Calculated properties

With DFT (LDA), we obtain for K₄CuCrS₄ (I222, orthorhombic) ((001) in-plane biaxial strain of +1%) a density of states N(E) averaged over approximately EF ± 0.2 eV of 0.503 states/eV per atom, a degree of spin polarisation around EF of 100 %, a highest spin magnetic moment among all atomic sites of 2.966 μB, an E(ε) − E(0) of 0.966 meV atom⁻¹ and an avg. in-plane stress (+ = tension) of 0.532 GPa.
Calculations on Ga3AlN4 (P3m1) (+0.8% uniaxial strain along [0001]) with PET-OMAD-S (machine-learned potential) yield an E(ε) − E(0) of 0.684 meV atom⁻¹ and an axial stress under uniaxial loading (tensile positive) of 2.536 GPa.